Computed values

Calculations on rocksalt lanthanum phosphide (+1.2% biaxial strain in the (001) plane) with RPBE (remark: without LO-TO splitting) yield a highest Γ-point phonon frequency of 170 1/cm. With PET-OMat-S (machine-learned potential), we obtain for Ni6TaW [P-6m2] (remark: without LO-TO splitting) a highest Γ-point phonon frequency of 261 1/cm. Calculations on ordered AgI0.5Br0.5 [P4/nmm] with DFT (PBE) (remark: without LO-TO splitting) yield a highest Γ-point phonon frequency of 122 1/cm. Calculations on CGe3Pb4 [Amm2] with MACE-MPA-0 (machine-learned potential) (remark: without LO-TO splitting) yield a highest Γ-point phonon frequency of 352 1/cm. With SevenNet-0 (machine-learned potential), we obtain for Cl2OSr2 [Cmmm] (remark: without LO-TO splitting) a highest Γ-point phonon frequency of 396 1/cm. With DFT-LDA, we obtain for Zr2CN [P4/mmm] (+3% uniaxial strain along [001]) (remark: without LO-TO splitting) a highest Γ-point phonon frequency of 540 1/cm. Calculations on ordered In0.25Ga0.75Se [P3m1] with r²SCAN+rVV10 (remark: without LO-TO splitting) yield a highest Γ-point phonon frequency of 303 1/cm. Calculations on Mg5S2Se2Te [Imm2] with SevenNet-l3i5 (machine-learned potential) (remark: without LO-TO splitting) yield a highest Γ-point phonon frequency of 333 1/cm. Calculations on NTiW [P3m1] with SevenNet-0 (machine-learned potential) (remark: without LO-TO splitting) yield a highest Γ-point phonon frequency of 619 1/cm. With DFT (PBEsol), we obtain for BiPd [P6_3/mmc] (remark: without LO-TO splitting) a highest Γ-point phonon frequency of 186 1/cm. Calculations on ordered AuCl0.5I0.5 [P3m1] with PET-MAD-S 1.6 (machine-learned potential) (remark: without LO-TO splitting) yield a highest Γ-point phonon frequency of 237 1/cm. With GFN1-xTB (tight binding), we obtain for C4ScTi3 [Cmmm] (remark: without LO-TO splitting) a highest Γ-point phonon frequency of 596 1/cm. Calculations on CsN3 (cesium azide) [P4/mmm] with DFT (PBEsol) (remark: without LO-TO splitting) yield a highest Γ-point phonon frequency of 2173 1/cm. When CsN3 (I4/mcm) is measured, the highest zone-centre phonon is 2022 cm⁻¹ (azide antisymmetric stretch (nu3), infrared active). Calculations on Ca2F6Sr [I4/mmm] (+1% biaxial strain in the (001) plane) with r²SCAN+D3(BJ) (remark: without LO-TO splitting) yield a highest Γ-point phonon frequency of 410 1/cm. Calculations on NaLaZr2O6 [Imm2] (+1.2% biaxial strain in the (001) plane) with DFT (PBEsol) (remark: without LO-TO splitting) yield a highest Γ-point phonon frequency of 769 1/cm. With PET-OMat-S (machine-learned potential), we obtain for Ga6PNAs4 [Pmm2] (remark: without LO-TO splitting) a highest Γ-point phonon frequency of 535 1/cm. Calculations on Li2MgPb [Fm-3m] with DFT (PBEsol) (remark: without LO-TO splitting) yield a highest Γ-point phonon frequency of 320 1/cm. Calculations on CGa2S [P3m1] (+1% biaxial strain in the (0001) plane) with DFT (PBE) (remark: without LO-TO splitting) yield a highest Γ-point phonon frequency of 616 1/cm. Calculations on cubic calcium tin oxide with WC (remark: without LO-TO splitting) yield a highest Γ-point phonon frequency of 754 1/cm. Calculations on Ca2O6TaZr [P4/mmm] with SevenNet-0 (machine-learned potential) (remark: without LO-TO splitting) yield a highest Γ-point phonon frequency of 688 1/cm. Calculations on CaMg2Bi2 [P-3m1] (-3% uniaxial strain along [11-20]) with SevenNet-0 (machine-learned potential) (remark: without LO-TO splitting) yield a highest Γ-point phonon frequency of 190 1/cm. With DFT (PBE), we obtain for InN4ScY2 [I4/mmm] (+1% biaxial strain in the (110) plane) (remark: without LO-TO splitting) a highest Γ-point phonon frequency of 478 1/cm. With DFT (PBE), we obtain for AuInSb2 [P3m1] (remark: without LO-TO splitting) a highest Γ-point phonon frequency of 160 1/cm. Calculations on Bi2O10TaV [Amm2] with CHGNet 0.3.0 (machine-learned potential) (remark: without LO-TO splitting) yield a highest Γ-point phonon frequency of 872 1/cm. With PET-OMat-S (machine-learned potential), we obtain for CGeSnZr [P3m1] (remark: without LO-TO splitting) a highest Γ-point phonon frequency of 601 1/cm. With PET-MAD-S 1.6 (machine-learned potential), we obtain for MgZnO2 [P-4m2] (-0.5% biaxial strain in the (001) plane) (remark: without LO-TO splitting) a highest Γ-point phonon frequency of 545 1/cm. Calculations on Al4SbP3 [P-43m] (+1% uniaxial strain along [001]) with GFN1-xTB (tight binding) (remark: without LO-TO splitting) yield a highest Γ-point phonon frequency of 382 1/cm. With PET-MAD-S 1.6 (machine-learned potential), we obtain for rock-salt SrS [Fm-3m] (+3% uniaxial strain along [001], other dimensions held) (remark: without LO-TO splitting) a highest Γ-point phonon frequency of 191 1/cm. When unstrained SrS (NaCl type, Fm-3m) is measured, the zone-centre TO phonon is 194 cm⁻¹. Calculations on PdPtSi2 [Pmn2_1] with PET-OMat-S (machine-learned potential) (remark: without LO-TO splitting) yield a highest Γ-point phonon frequency of 396 1/cm. Calculations on Cu4Ga4NiPt [P4mm] with SevenNet-0 (machine-learned potential) (remark: without LO-TO splitting) yield a highest Γ-point phonon frequency of 242 1/cm. With MACE-MPA-0+D3(BJ) (machine-learned potential), we obtain for BaO6SrZr2 [Fm-3m] (on the lattice of BaCaZr2O6) (remark: without LO-TO splitting) a highest Γ-point phonon frequency of 818 1/cm. Calculations on Ba2BiO6Ta [I4/m] (-1.2% uniaxial strain along [001]) with PET-OMAD-S (machine-learned potential) (remark: without LO-TO splitting) yield a highest Γ-point phonon frequency of 769 1/cm.